{"compound": "(110)-oriented silicon with hydrogen surface termination outside the reaction site", "system": "band of the torsion of SiH bonded to Si (mixed with the wag of H bonded to two Si; one mode per cell) at the reacting site after the step Si2H5* → SiH* + SiH4(g) (at two bonded surface atoms (Si-Si2H5 and Si-H)), cell area 1.3 nm²", "method": "r2SCAN+rVV10", "remark": "the product may have lower forms; less sure, as it couples to atoms that were held", "proportion of the band due to the named motion [%]": 75}
{"compound": "alpha-cristobalite SiO₂ (101) surface carrying 4.9 × 10¹⁴ single silanols/cm²", "system": "band of the rock of CH3 bonded to Si (2 modes per cell) at the reacting site after the step O-H* + SiMe2(NMe2)2 → O-SiMe(NMe2)2* + CH4, cell area 1.6 nm²", "method": "r2SCAN+rVV10", "remark": "the product may have lower forms", "proportion of the band due to the named motion [%]": 56}
{"compound": "hydroxylated (0001) surface of α-Al₂O₃ at a bridging OH coverage of 15.3 nm⁻²", "system": "band of the skeletal bend at Al bonded to six O (mixed with the Hf-O stretch of O bonded to two Al and Hf; Al-O stretch of O bonded to two Al and Hf; one mode per cell) at the reacting site after the step O-H* + HfCl4 → O-HfCl3* + HCl, cell area 1.4 nm²", "method": "r2SCAN+rVV10", "remark": "the product may have lower forms", "proportion of the band due to the named motion [%]": 32}
{"compound": "hydroxylated (1̄11) surface of monoclinic HfO₂ with 2.3 terminal OH/nm² and 2.3 bridging OH/nm²", "system": "band of the torsion of OH bonded to Hf (mixed with the motion of the slab's own bonds; one mode per cell) at the reacting site before the step O-H* + MoO2Cl2 → O-MoO2Cl* + HCl, cell area 1.3 nm²", "method": "r2SCAN+rVV10", "remark": "less sure, as it couples to atoms that were held", "proportion of the band due to the named motion [%]": 63}
{"compound": "Ge(100)-(2×1) with 0.5 ML OH and 0.5 ML H (one of each on every dimer, OH all on one side of the row)", "system": "band of the skeletal bend at Ge bonded to three Ge and O (mixed with the Hf-O stretch of OH bonded to Ge and Hf; antisymmetric Hf-Cl stretch of Cl bonded to Hf; one mode per cell) at the reacting site after the step O-H* + HfCl4 → O-HfCl3* + HCl, cell area 1.3 nm²", "method": "r2SCAN+rVV10", "remark": "the product may have lower forms", "proportion of the band due to the named motion [%]": 33}
{"compound": "(0001) face of beta-Si₃N₄ carrying 6.0 NH₂ sites and 6.0 NH sites per nm²", "system": "band of the rock of CH3 bonded to Si (the 3rd highest in wavenumber of 3 such; 2 modes per cell) at the reacting site after the step N-H* + SiMe3Cl → N-SiMe2Cl* + CH4, cell area 1.5 nm²", "method": "r2SCAN+rVV10", "remark": "the product may have lower forms", "proportion of the band due to the named motion [%]": 41}